Simulation summary

A neutral vacancy on the calcium sublattice in CaPt3P (Pm) (30-atom supercell, referenced to the pure elements) was studied in DFT-PBEsol, where its formation energy equals 3.67 eV.
Within DFT (r2SCAN), a neutral Te vacancy (next to 2 Ga and 4 In) in In4Ga3Te6Se (P-1) (28-atom cell, from the pure elements) is found to have a formation energy of 0.98 eV.